Simulation summary

W₃Mo₃Al₂ [R32, no. 155] was studied in r2SCAN, where its ε1 at 633 nm equals 6.7 and its optical dielectric constant (imaginary part, 633 nm) equals 31.